DFT results

compound & space group & case & method & result \\
\hline
Ta$_6$Ag$_3$Au & #38 & - & r²SCAN & density of states within about 0.4 eV of the Fermi level 0.559 states/eV per atom; highest zone-centre vibration of the computed cell 184.1 cm⁻¹; energy of mixing from Ta3Au2 and Ta3Ag2 in the I4/mmm structure -6.721 meV/atom \\
PdPtIn$_2$ & #71 & - & HSE & density of states within about 0.4 eV of the Fermi level 0.268 states/eV per atom \\
Sc$_6$CoNi$_3$Zn$_2$ & #107 & +1.6% (001) biaxial strain, out-of-plane dimension fixed & optB86b-vdW & density of states within about 0.4 eV of the Fermi level 0.737 states/eV per atom \\
Ga$_7$NSb$_6$ & #119 & in the Ga$_7$NAs$_6$ lattice & TM & density of states within about 0.4 eV of the Fermi level 0.107 states/eV per atom \\